| formula | space group | system | functional | remark | result |
|---|---|---|---|---|---|
| PtPdGe2 | Pmn21 | (100) surface, 7.3 Å film | r2SCAN | - | electronic DOS in a window of about ±0.2 eV centered on the Fermi energy 0.413 states/eV per atom |
| Ti2N2O | Cmc21 | (010) surface, 6.0 Å film | PBEsol | - | ionization energy 4.8 eV |
| Pt<sub>2</sub>TeS<sub>3</sub> | P-3m1 | - | rVV10 | - | electronic DOS in a window of about ±0.4 eV centered on the Fermi energy 0.225 states/eV per atom |
| CdZnPbO4 | Pmma | - | PBE | - | volume 14 Å³ per atom |
| InGa<sub>2</sub>As<sub>3</sub> | I-4m2 | (100) surface plane, 4.2-Å-thick slab | PBE | - | ionization energy 5.1 eV |
| KYF<sub>2</sub>I<sub>2</sub> | R3m | 2D sheet, 1L | LDA | - | E<sub>f</sub> -2.6 eV per atom |
| In2AlP2As | P-3m1 | neutral Al vacancy, 24-atom cell | LDA | - | electronic DOS in a window of about ±0.4 eV centered on the Fermi energy 0.487 states/eV per atom |
| C54-TiSi<sub>2</sub> | - | (001) surface plane, 8.6-Å-thick slab | PET-MAD-S 1.6 (machine-learned potential) | - | surface energy 1.9 J m⁻² |
| 1T-VS<sub>2</sub> | - | Te incorporated on the S sublattice (Te<sub>S</sub>), 1-in-18 replacement | PBE+D3(BJ) | - | ΔE<sub>sub</sub> 1.0 eV |
| Cd5Hg3SSeTe6 | P1 | - | Stillinger-Weber (force field) | - | transverse elastic wave velocity in the polycrystal 1.720 km/s; elastic Debye temperature θ<sub>D</sub> 180.7 K |
| Zr<sub>3</sub>TiGe<sub>4</sub>Si<sub>4</sub> | C222 | - | r2SCAN | - | volumetric mass density 5.984 g/cm3; ⟨d<sub>NN</sub>⟩ 2.653 Å; a 8.761 Å; unit-cell edge length b 8.973 Å; c lattice constant 5.114 Å; average distance between Ti and its 10 nearest neighbours 2.809 Å |
| AlIn<sub>3</sub>Ga<sub>2</sub>Sb<sub>6</sub> | P1 | - | r2SCAN | - | volumetric mass density 5.367 g/cm3; ⟨d<sub>NN</sub>⟩ 2.700 Å; a 7.753 Å; unit-cell edge length b 7.753 Å; c lattice constant 8.619 Å; average distance between In and its 4 nearest neighbours 2.825 Å |
| HfNb<sub>2</sub>VC<sub>4</sub> | R3m | (11-20) surface plane, 4.7-Å-thick slab | r2SCAN | - | work function φ 3.9 eV |
| TaNbCN | Pmm2 | (010) surface plane, 11.0-Å-thick slab | PBEsol | - | surface energy 1.6 J m⁻² |
| Cs<sub>2</sub>AlGaS<sub>4</sub> | C2 | - | LDA | - | E<sub>f</sub> -1.3 eV per atom |
| NiVTe4 | P21/m | - | PBEsol | - | a 6.115 Å; unit-cell edge length b 3.580 Å; c lattice constant 13.00 Å; volumetric mass density 7.250 g/cm3; ⟨d<sub>NN</sub>⟩ 2.560 Å; lattice angle β of the conventional cell 93.60 deg |
| In<sub>2</sub>GaP<sub>2</sub>As | P3m1 | Cd incorporated on the In sublattice (Cd<sub>In</sub>) (site 4 of 4), 1-in-12 replacement | PBEsol | - | a 4.074 Å; c lattice constant 20.36 Å; average distance from the dopant site to its 4 nearest neighbors 2.525 Å; relative change in mean atomic volume -0.386 % |
| CeHfN2 | - | (110) film, about 7 Å thick ({100} on the underlying cubic axes) | PBEsol | - | calculated bandgap 0.0 eV |
| PdAg3 | P-6m2 | (11-20) surface, 4.2 Å film | PET-MAD-S 1.6 (machine-learned potential) | - | surface energy 1.3 J m⁻² |
| AlIn<sub>3</sub>GaP<sub>3</sub>As<sub>2</sub> | Pm | - | PBEsol | doubtful: the gap is so narrow that the bands may be inverted | harmonic mean of the directional hole effective masses 0.119 m0 |
| PtNiAl<sub>2</sub> | Pmn2<sub>1</sub> | (100) surface plane, 6.2-Å-thick slab | PBE | - | work function φ 4.7 eV |
| Al3P2As | P3m1 | (11-20) surface, 7.8 Å film | PBEsol | - | electron affinity (EA) 4.4 eV |
| HfZr | P-6m2 | (11-20) surface plane, 7.9-Å-thick slab | PBEsol | doubtful | electronic DOS in a window of about ±0.2 eV centered on the Fermi energy 0.943 states/eV per atom |
| fluorite-type Al<sub>2</sub>Cu | - | (110) surface plane, 4.1-Å-thick slab | PBE | - | work function φ 4.5 eV |